DFT results

bare NiSi(010), in the setting Pnma, whose b is the shortest axis, surface Si atom (bonded to 4 Ni and Si, and to C of the adsorbate; 0.1 Å above the adsorbate-free surface's top heavy atom) beside intact adsorbed CO2, coverage 0.89 per nm² by RPBE ΔSCF on r2SCAN+rVV10 geometries (remark: its lab check passed, but had no case like this; the thin slab distorts; the surface is metastable, as it has a lower form) -> BE(Si 2p3/2) relative to the Fermi edge with single-line experimental calibration 99.30 eV, Si 2p3/2 BE shift from the substrate signal -0.38 eV
lanthanum- and gadolinium-doped Pca2_1 ZrO₂ with the two dopants on 6.25% and 6.25% of the cation sites respectively and 3.12% of the O sites vacant for charge compensation, stress-free, one quasi-random Zr28La2Gd2O62 cell by r2SCAN+rVV10 (remark: the polar phase is strongly distorted) -> mean Born effective charge on La atoms 4.30 e, mean Born effective charge on Zr atoms 5.32 e, mean Born effective charge on Gd atoms 4.05 e, mean Born effective charge on O atoms -2.67 e
vapor-phase SiCl₂ insertion into a bond of TiCl₄ producing Ti(SiCl₃)Cl₃ by transition-state theory with Eckart tunneling on CCSD(T)//ωB97X-D3(BJ) (remark: the same calculation in ωB97M-V missed its lab check on rates; a lower saddle may exist; overstated, as the saddle lies below the reactants; may be far slower at low pressure; its basis overbinds saddles with such heavy atoms, so the barrier is probably too low) -> common logarithm of the high-pressure limiting rate coefficient in cm³ molecule⁻¹ s⁻¹ at 100 °C -13.4, common logarithm of the high-pressure limiting rate coefficient in cm³ molecule⁻¹ s⁻¹ at 200 °C -13.6, common logarithm of the high-pressure limiting rate coefficient in cm³ molecule⁻¹ s⁻¹ at 300 °C -13.7, common logarithm of the high-pressure limiting rate coefficient in cm³ molecule⁻¹ s⁻¹ at 400 °C -13.7
HNCO adsorbed on α-cristobalite SiO₂(101) with 4.9 × 10¹⁴ single silanols per cm², coverage 0.61 per nm², intact by HSE06-D3//r2SCAN+rVV10 (remark: the same calculation in r2SCAN+rVV10 missed its lab check; at best metastable, as a reacted form is lower in r2SCAN+rVV10) -> E_ads (negative for stable adsorption) -0.59 eV
bilayer of α-In2Se3-type In2S3 (fourfold side down) sliding from AbBcA BcCaB to AbBcA CaAbC stacking, sites lettered from the bottom, anions in capitals by DFT (LDA) (remark: not checked against measurements; rough, as the gap is nearly or fully closed; a layer's own planes slip at some shifts, so it may keep its form only by symmetry; the LDA lacks long-range dispersion) -> interlayer binding energy (in AbBcA BcCaB stacking) 10.15 meV/Å²
clean C54-TiSi₂(001), N atom (bonded to 2 H and N) of intact adsorbed N2H4, coverage 0.64 per nm² by r2SCAN ΔSCF on r2SCAN+rVV10 geometries (remark: not checked against measurements; the thin slab distorts; the surface is metastable, as it has a lower form) -> N 1s core-level shift (CLS) referenced to N with 2 H and one N as neighbors in the free N₂H₄ molecule, with the surface's pre-adsorption work function added -2.00 eV, N 1s BE shift due to initial-state effects (reference: N attached to 2 H and one other N in an isolated N₂H₄ molecule, after addition of the work function of the surface without adsorbate) 1.12 eV, final-state contribution to the N 1s core-level shift relative to N bonded to 2 H and N in gas-phase N₂H₄ after adding the work function of the adsorbate-free surface -3.12 eV
amorphous 3:1:1 indium-gallium-zinc oxide, O atom (neighbours Zn at 1.96 Å (which has 4 O), Zn at 2.06 Å (4 O), In at 2.10 Å (6 O), In at 2.21 Å (7 O); H at 2.28 Å; 2.28 Å from the defect) at interstitial H (charge 0; as H on metal; nearest metals Zn at 1.7 Å, Zn at 2.0 Å, In at 2.9 Å, In at 3.0 Å and In at 3.2 Å) by LAK on r2SCAN geometries (remark: a learned potential made the glass; the structure isn't a minimum in HSE06; this form is never the stable one in HSE06) -> contact hyperfine parameter for O-17 -33.3 MHz, principal value of A(¹⁷O) with the smallest magnitude -19.2 MHz, intermediate-magnitude principal value of the ¹⁷O hyperfine tensor -19.5 MHz, largest-magnitude principal value of the ¹⁷O hyperfine tensor -61.3 MHz
bare (111) face of copper, inhibitor layer of tris(dimethylamino)(methyl)silane (bound by SiMe(NMe2)3 → SiC7H20N3* + ½ H2), 1.48 nm² cell by r2SCAN+rVV10 (remark: this method missed its lab check on layers' densities and losses; the full layer is unfavourable at 200 °C and 100 Pa; this layer may not form) -> saturation coverage, until sites run out or further molecules gain over 0.5 eV less than the first 2.0 molecules per nm²
bare Ru(0001), reaction C6H13S* + H2O → HexSH + OH* at a full inhibitor layer of hexanethiol (bound by HexSH → C6H13S* + ½ H2; 5.7 per nm²), 1.57 nm² cell, gas at 10 Pa by transition-state theory on r2SCAN+rVV10 (remark: this method missed its lab check on layers' densities and losses) -> Arrhenius desorption energy E_des of the gaseous product, T = 250 °C 1.69 eV, log10 of the pre-exponential factor for product desorption in s⁻¹ at 250 °C 19.3, log10 of the desorption rate constant of the gaseous product in s⁻¹ at 250 °C 3.0
amorphous TiO₂ surface with an OH density of 4.1 nm⁻², reaction O-H* + Ru(tmm)(CO)3 → O-Ru(CO)3(tmm·H)* (Ru(tmm)(CO)3 = tricarbonyl(trimethylenemethane)ruthenium) at a full inhibitor layer of trimethoxy(propyl)silane (bound by Si(nPr)(OMe)3 + H* → SiC5H13O2* + CH4O; 2.0 per nm²), 1.46 nm² cell, gas at 10 Pa by transition-state theory on HSE06-D3(BJ)//r2SCAN+rVV10 (remark: not checked against measurements; one patch of a glass that a learned potential made; with estimated vibrations) -> log10 of the rate constant from the adsorbed state in s⁻¹ at 250 °C -8.0
SiC (P6₃mc, No. 186), Si substituting for C at the (0001) stacking fault, (4,1) in Zhdanov notation,, 4H polytype, Zhdanov numbers counted towards the Si face, charge 0, relative to its cubic site in the bulk by PBEsol on rescaled r2SCAN geometries (VASP) (remark: not checked against measurements) -> site energy at 0.3 Å from the fault center toward the anion face (cubic stacking) 0.026 eV, site energy ΔE in a cubic stacking environment, 2.2 Å from the centre of the planar defect towards the cation-terminated face -0.006 eV
monoclinic HfO₂, complex formed by a H interstitial and a F dopant on an O site, in its lowest form at each charge by DFT (r2SCAN) (remark: not checked against measurements) -> Ω_rel at q = 0 1.5 Å3, rate of change of formation energy with (001) in-plane biaxial tensile strain at charge 0 -44 meV/%, strain derivative of the defect formation energy under uniaxial tension along [100], charge state 0 -28 meV/%
a-InGaZnO₄ (6.9 OH/nm²), band of the O-H stretch of OH bonded to Ga (one mode per cell), 1.2 nm² cell by DFT (PBEsol) (remark: not checked against measurements; one small patch, and a learned potential made the glass) -> infrared band strength per cell for out-of-plane polarisation 14 km/mol
native copper oxide modeled as Cu₂O(100) with 5.6 bridging OH nm⁻², reaction Ru(EtCp)2 → C14H17Ru* + H* (by C-H scission; Ru(EtCp)2 = bis(ethylcyclopentadienyl)ruthenium) at a full inhibitor layer of acetic acid (bound by AcOH + OH* → C2H3O2* + H2O; 5.6 per nm²), 1.43 nm² cell by r2SCAN+rVV10 (remark: not checked against measurements; a higher saddle may lie on the way; other bonds change too) -> energy of the transition state with respect to the separated reactants 2.11 eV, activation barrier relative to the adsorbed state 2.75 eV, inhibitor-induced shift in transition-state energy (inhibited minus uninhibited surface, each at its best site) 1.60 eV
w-AlN(0001) parallel-plate capacitor (IrAl(110) plates, shorted, V = 0), 8 cation planes thick, CsCl-type IrAl strained to fit the film, abrupt single-domain model, polarized from bottom to top, with one N moved from the film's outermost layer into the electrode at the bottom interface, one per 83 Å², neutral cell by r2SCAN+rVV10 (remark: not checked against measurements; the electrode is strained by up to 5.8%; an electrode reconstructed) -> energy change on moving that nitrogen atom into the electrode 3.55 eV, number of electrons donated by the defect to the bottom electrode's own atoms (Bader analysis) 0.22, electron donation from the defect to the top electrode (TE) atoms by Bader partitioning 0.00, Bader charge of the moved N -1.65 e, depth of the moved N past the electrode's first metal plane 1.25 Å
F⁺ fragment ion production via e⁻ + CH₂FCHF → CH₂FCH + F⁺ + 2e⁻ in the gas phase, parent molecule: 1,2-difluoroethyl radical by r2SCAN-D4//ωB97X-D3(BJ) (remark: not checked against measurements; a ground state's spin is unsure) -> thermodynamic energy threshold E_thr at 0 K 22.67 eV
Al2Ti (Cmmm), off-center Cl on Al's site, the 2d Al site, with the a axis shorter than b by r2SCAN + defect scattering theory (remark: not checked against measurements) -> orientationally averaged specific residual resistivity (dilute limit) 35.6 μΩ cm per at.%, a-axis residual resistivity per atomic percent in the dilute limit 18.8 μΩ cm per at.%, dilute-limit defect resistivity per at.% for current along b 35.5 μΩ cm per at.%, Δρ0,c per at.% in the dilute limit 52.5 μΩ cm per at.%
post-reaction complex of the abstraction RuF₅ + SiH₃ → RuF₄ + SiH₃F in the gas phase, quintet by PW6B95-D3(BJ)//ωB97X-D3(BJ) (remark: not checked against measurements) -> relative enthalpy at 298 K (vs. separated reactants) -414.6 kJ/mol
m-ZrO₂, Ti dopant on a Zr site, charge +2, spin 1, about C1 symmetry, nucleus: O with 1 Ti at 1.89 Å and 2 Zr at 2.21 to 2.41 Å, 2.54 Å from the atom with the most spin by r2SCAN on HSE06 geometries (remark: a lower, rearranged state exists; in a test radical the isotropic part was over 25% off the all-electron value) -> ¹⁷O hyperfine coupling (Axx + Ayy + Azz)/3 -31.4 MHz, anisotropic ¹⁷O hyperfine coupling constant b (A∥ = a + 2b) -12.6 MHz
pristine RuAl(110), surface Ru atom (bonded to 6 Al and 4 Ru, and to Sn of the adsorbate; level with the adsorbate-free surface's top heavy atom) beside reacted SnCl4 (split into Cl2Sn (on Ru) and 2 × Cl (on Al and Ru)), coverage 1.00 per nm² by r2SCAN ΔSCF on r2SCAN+rVV10 geometries (remark: its lab check passed, but had no case like this; its calibration, in a metal, may not carry over; other products may be lower) -> BE(Ru 3d5/2) relative to the Fermi edge with single-line experimental calibration 278.82 eV
the reaction IrCl3* + H* → IrCl2* + HCl* on Si-terminated IrSi(011) (axes b < a < c) by r2SCAN+rVV10//rev-vdW-DF2 (remark: this method puts whole depositions too far uphill; a bond is so stretched that an adsorbate may be little more than its pieces) -> ΔrE for separately adsorbed species 0.62 eV
a-In-Zn-O (cation ratio In:Zn = 1:1), O atom (bonded to 1 In and 3 Zn; 2.74 Å from the defect) at interstitial H (charge -1; as H on metal; nearest metals Zn at 1.8 Å, In at 1.9 Å, Zn at 2.0 Å, Zn at 3.0 Å and In at 3.1 Å) by DFT (r2SCAN) (remark: not checked against measurements; a learned potential made the glass; it may ionize in a larger cell; usually not the lowest form at this charge; without the cell's charged background, about 0.2 eV higher per unit of positive charge; with the core hole its sign may differ) -> initial-state O 1s core-level binding energy shift relative to the O average in the defect-free film -0.19 eV, change in the atom's initial-state O 1s binding energy on introducing the defect -0.10 eV
the reaction Ti(N(CH3)2)2Cl* → Ti(N(CH3)2)2* + Cl* on N/Ti-terminated TiN(100) by r2SCAN+rVV10//rev-vdW-DF2 (remark: this method puts whole depositions too far uphill) -> ΔrE for separately adsorbed species 0.67 eV
MgF₂ (110), reaction Mg* + 2 F* + CO(g) → Mg vacancy + MgF2(CO)(g) at a top Mg atom (originally bonded to 5 F), 1.58 nm² cell by HSE06-D3(BJ)//r2SCAN+rVV10 (remark: not checked against measurements) -> overall ΔE per removed atom 5.50 eV
second intermediate in the aqueous cleavage of the Si-N bond of SiH(NH2)2-NHSiH3 (a cluster model of hydrogen-rich nitride or polysilazane) by HF2⁻, 3 further explicit waters, etchant at 1 mol/L, associative path; at this point: adduct by ωB97M-V/SMD//B3LYP-D4 -> Wiberg index of the scissile Si–N bond to the leaving group 0.59, IAO partial charge of the central Si 1.56 e, IAO charge on the leaving N -1.15 e
Si3Ge (P-4m2) with Al on 12.5% of the Ge sites (1.5×10²¹ cm⁻³), ordered alloy, periodic array of neutral dopants, at the undoped r2SCAN lattice, no spin-orbit coupling by DFT (r2SCAN) (remark: not checked against measurements) -> energy of the conduction valley at 0.33 of the way from Γ to Z relative to the band edge (undoped host) 0.189 eV, change on doping in the energy of the conduction valley at 0.33 of the way from Γ to Z relative to the band edge -0.040 eV
beta-Ga2O3 (C2/m), interstitial N, net spin 1 μB at charge 0 and 0 μB at charge -1, in a metastable form at charge 0 by HISS (remark: the host also self-traps holes; such values missed their lab check) -> Eem for hole capture at q = -1 (vertical, if radiative) 1.59 eV, vertical hole photoionization energy of the defect in charge state 0 5.10 eV
3C-SiC (F-43m) with N on 1.56% of the Si sites (7.6×10²⁰ cm⁻³), periodic array of neutral dopants, at the undoped r2SCAN lattice, site symmetry 3m, no spin-orbit coupling by LAK on r2SCAN geometries (remark: not checked against measurements) -> computed ⟨E⟩ − Ev of the majority-spin impurity band in the bandgap 1.12 eV, computed E_min − E_VBM for the majority-spin impurity band in the gap 0.94 eV, computed majority-spin in-gap impurity band maximum above the valence band edge 1.20 eV, occupancy of the majority-spin in-gap impurity band 100 %, in-gap IB weight on N (majority spin, ↑) 36 %, combined contribution of the sites adjacent to the N dopant to the spin-majority defect band in the gap 33 %
non-polar orthorhombic (Pbcn) Hf0.5Zr0.5O2 with Gd on 6.25% of the cation sites and Ta on 6.25% of the cation sites, stress-free, one quasi-random Hf14Zr14Gd2Ta2O64 cell by r2SCAN+rVV10 (remark: not checked against measurements) -> shortest pseudocubic lattice parameter 4.986 Å, intermediate pseudo-cubic cell parameter 5.197 Å, maximum pseudocubic lattice parameter 5.670 Å
the gas-phase dissociative ionization e⁻ + H2CS → CH2⁺ + S + 2 e⁻ by PBE0-D3(BJ)//ωB97X-D3(BJ) (remark: not checked against measurements) -> thermodynamic energy threshold E_thr at 0 K 15.95 eV
Mg-doped anatase TiO₂ with 1 Mg substituting for Ti and 1 oxygen vacancy per 16 formula units, lowest arrangement found, stress-free, space group Pm, the ideal anatase cell's axes a ≤ b by r2SCAN+rVV10 (remark: not checked against measurements; the cell is polar, so this may be a frozen ferroelectric's response; includes local shifts around the defects) -> formal-charge ionic polarization 1.4 μC/cm2
gaseous (SiH2O)3, name: cyclotrisiloxane by ωB97M-V//ωB97X-D3(BJ) -> H 1s AO contribution to the ionized MO (vertical ionization) 56 %, O 2p AO contribution to the ionized MO (vertical ionization) 35 %, Si 3p AO contribution to the ionized MO (vertical ionization) 6 %, r_rms of the orbital vacated on vertical ionisation 2.6 Å